DFT results

Compound  Symmetry  Functional  Result
SnAgBaNaTeS3  #1  DFT-r2SCAN  average distance between Te and its 3 nearest neighbours 2.877 Å
Sn4Te5S  #12  rVV10  average distance between Te and its 3 nearest neighbours 3.042 Å; average distance between S and its 3 nearest neighbours 2.976 Å
Al4TeSeS2Br4  #1  HSE06+D3  average distance between Te and its 3 nearest neighbours 2.633 Å